Simulation summary

When a neutral niobium-on-tantalum antisite defect (Nb_Ta) in Ta2Nb4CN5 (#187) (calculated in a cell of 48 atoms) is calculated with r2SCAN, the density of states within about 0.4 eV of the Fermi level is 0.280 states/eV per atom.